Tb(IO3)3 in P21/c / r2SCAN meta-GGA / hole mass (at 16° from c): 3.1 m_e / hole mass (along b): 8.2 m_e / hole mass (at 16° from the normal to the bc plane): 8.5 m_e